{"formula": "In2AlAs3", "sg": "P3m1", "xc": "DFT (PBEsol)", "remark": "doubtful", "E_form [eV atom⁻¹]": -0.24}